the reaction Ti(N(CH3)2)2Cl* + AlH(CH3)2Cl* → TiH(N(CH3)2)2Cl* + Al(CH3)2Cl* on Al-terminated Al3Ti(110)
functional: RPBE//rev-vdW-DF2
remark: only an estimate, as no saddle converged
E_TS − E_IS, with the reactants adsorbed separately as the initial state: 0.69 eV